First-principles data

transition-state theory on optB88-vdW//r2SCAN+rVV10 gives the reaction O-H* + Ru(cymene)(chd) → O-Ru(chd)(cymene·H)* (Ru(cymene)(chd) = (1,3-cyclohexadiene)(p-cymene)ruthenium) at a full inhibitor layer of (dimethylamino)trimethylsilane (bound by SiMe3(NMe2) + H* → SiC3H9* + C2H7N; 2.8 per nm²) on amorphous SiO2 with 4.1 OH/nm² (cell footprint 1.45 nm², gas pressure set to 10 Pa) (remark: not checked against measurements; from a constrained structure, not a true saddle; includes a rearrangement of the surface; one patch of a glass that a learned potential made; the final products' energy is unknown; the slab has a lower form; with estimated vibrations) a log10 of the net rate per site in s⁻¹, ignoring competing reactions (150 °C) of -43.2, a log10 of the net rate per site in s⁻¹, ignoring competing reactions (250 °C) of -35.5 and a log10 of the net rate per site in s⁻¹, ignoring competing reactions (350 °C) of -30.2.
transition-state theory on r2SCAN+rVV10 predicts that the reaction CF3COOH → C2OF3* + O* + H* (in which further bonds part too) on clean (110) surface of molybdenum (cell footprint 1.12 nm², gas pressure set to 10 Pa) (remark: this method missed its lab check on sticking probabilities; other bonds change too) has a log10 of the net rate per site in s⁻¹, ignoring competing reactions (150 °C) of 4.4, a log10 of the net rate per site in s⁻¹, ignoring competing reactions (250 °C) of 4.3, a log10 of the net rate per site in s⁻¹, ignoring competing reactions (350 °C) of 4.3 and a log10 of the net rate per site in s⁻¹, ignoring competing reactions (450 °C) of 4.3.
transition-state theory on HSE06-D3(BJ)//r2SCAN+rVV10 gives the reaction [C5H7O2]* + HfCl4 → Cl* + [C5H7O2]HfCl3* at a full inhibitor layer of acetylacetone (enol) (bound by Hacac + OH* → C5H7O2* + H2O; 2.8 per nm²) on wurtzite CoO(0001) with 5.7 bridging OH per nm² (a model of native cobalt oxide) (cell footprint 1.40 nm², gas pressure set to 10 Pa) (remark: not checked against measurements; from a constrained structure, not a true saddle; other bonds change too; with estimated vibrations) a log10 of the net rate per site in s⁻¹, ignoring competing reactions (150 °C) of 4.1, a log10 of the net rate per site in s⁻¹, ignoring competing reactions (250 °C) of 4.1 and a log10 of the net rate per site in s⁻¹, ignoring competing reactions (350 °C) of 3.9.
transition-state theory on rev-vdW-DF2//r2SCAN+rVV10 predicts that the reaction [C6H6N]* + MoO2Cl2 → Cl* + [C6H6N]MoO2Cl at a full inhibitor layer of aniline (bound by aniline + OH* → C6H6N* + H2O; 4.2 per nm²) on amorphous HfO2 with 6.7 OH/nm² (cell footprint 1.19 nm², gas pressure set to 10 Pa) (remark: not checked against measurements; an unconfirmed saddle; in the adsorbed product the ligand only bridges to the surface; one patch of a glass that a learned potential made; with estimated vibrations) has a log10 of the net rate per site in s⁻¹, ignoring competing reactions (250 °C) of -7.2, a log10 of the net rate per site in s⁻¹, ignoring competing reactions (400 °C) of -6.0 and a log10 of the net rate per site in s⁻¹, ignoring competing reactions (550 °C) of -5.2.